First-principles data

PET-OMAD-S (machine-learned potential) gives ordered Si0.5Sn0.5 (space group R3m) a volume of 27 Å³/atom.